DFT results

reaction Ru(C2H5)Cp(CO)2* → Ru(CH3CH)Cp(CO)2* + H* on Ru(0001) by rev-vdW-DF2 (remark: this method missed its lab check) → E_TS − E_IS, with the adsorbed reactant as initial state 0.29 eV, E_TS relative to the gas-phase reactant -2.53 eV
reaction Al(acac)(CH3)2* → Al(CH3)2* + acac* on Mo(321), acac: acetylacetonate by optB88-vdW//rev-vdW-DF2 (remark: the same calculation in rev-vdW-DF2 missed its lab check; the barrier may be far too high, as the path may not begin at the reactant's lowest pose) → E_TS − E_IS, with the adsorbed reactant as initial state 0.90 eV, E_TS relative to the gas-phase reactant -2.56 eV